DFT results

C14H8N2 (space group P21/c) | r²SCAN+rVV10 | average Bader volume per C atom 9.8 Å3 | average Bader volume per H atom 6.6 Å3 | average Bader volume per N atom 16.4 Å3
NiRuGa₂ (space group Fm-3m, cubic) | DFT-r2SCAN | average Bader volume per Ni atom 11.9 Å3 | average Bader volume per Ru atom 16.7 Å3 | average Bader volume per Ga atom 11.2 Å3
La₇Ga₃N₂ (space group Cmmm, orthorhombic) | DFT-r2SCAN | average Bader volume per La atom 25.0 Å3 | average Bader volume per Ga atom 37.0 Å3 | average Bader volume per N atom 14.2 Å3
ZrPdPtZn (space group F-43m, cubic) | DFT-r2SCAN | average Bader volume per Zr atom 12.4 Å3 | average Bader volume per Pd atom 18.4 Å3 | average Bader volume per Pt atom 22.2 Å3 | average Bader volume per Zn atom 12.5 Å3
Ba₇BiSb₂O₂ (space group I4/mmm, tetragonal) | r²SCAN+rVV10 | average Bader volume per Ba atom 29.2 Å3 | average Bader volume per Bi atom 55.3 Å3 | average Bader volume per Sb atom 58.9 Å3 | average Bader volume per O atom 16.4 Å3
ScAu₂In₂ (space group Pmmn, orthorhombic) | DFT-r2SCAN | average Bader volume per Sc atom 11.7 Å3 | average Bader volume per Au atom 26.5 Å3 | average Bader volume per In atom 21.8 Å3
C₂₆H₂₀B₂F₈N₈Pd (space group P-1, triclinic) | r²SCAN+rVV10 | average Bader volume per Pd atom 18.9 Å3 | average Bader volume per B atom 1.0 Å3 | average Bader volume per C atom 10.5 Å3 | average Bader volume per N atom 11.2 Å3 | average Bader volume per H atom 5.7 Å3 | average Bader volume per F atom 15.6 Å3
CaAlGeF (space group P4/nmm, tetragonal) | DFT-r2SCAN | average Bader volume per Ca atom 13.0 Å3 | average Bader volume per Al atom 8.2 Å3 | average Bader volume per Ge atom 36.8 Å3 | average Bader volume per F atom 13.7 Å3